Formula	Space group	Case	Method	Volume [Å³/atom]
CuCa2LiSb4	Pm	-	r2SCAN+rVV10	24
calcium fluoroberyllate	I41/amd	-	r²SCAN	12
PdNa	P-6m2	-	r²SCAN	17
PbHgTaSb	P4/nmm	-	r²SCAN	27
Ga8S9	P-3m1	-	r²SCAN	22
ZnPtY2	Fm-3m	-	PBEsol	21
sodium orthovanadate	P-43m	-	r²SCAN	15
Mg3Sb	I4/mmm	-	r²SCAN	23
Na2Ba2P	P-3m1	-	optB86b-vdW	46
Rh3ScB2	P6222	spin polarisation off	r²SCAN	12
InBaTl3I6	I4mm	-	r²SCAN	41
ZnAs2N4	Fd-3m	-	r²SCAN	10